Computed values

Compound & Space group & Functional & Result \\
\hline
YCuSb$_{2}$ & P4/nmm & r2SCAN & maximum ρλ over the transport axes 64.3 ×10⁻¹⁶ Ω m² \\
C$_{5}$H$_{2}$N$_{4}$ & Pca2$_{1}$ & r2SCAN with spin–orbit coupling & spin-orbit-induced spin splitting in the valence band 0.00 meV; CB spin splitting 0.00 meV \\